At the transition-state theory on PBE0-D3(BJ) level, the gas-phase reaction Y(OMe)3 → YH(OMe)2 + HCHO (remark: not checked against measurements; the saddle lies below the separated products) shows a log10 of the high-pressure rate constant in s⁻¹ (200 °C) of -12.3, a log10 of the high-pressure rate constant in s⁻¹ (300 °C) of -7.0 and a log10 of the high-pressure rate constant in s⁻¹ (400 °C) of -3.3.